{"formula": "As₂CdSi", "sg": "Amm2", "xc": "HSE", "computed band-gap energy [eV]": 0.00, "lab value": "As2CdSi (chalcopyrite, I-42d): band gap = 1.55 eV"}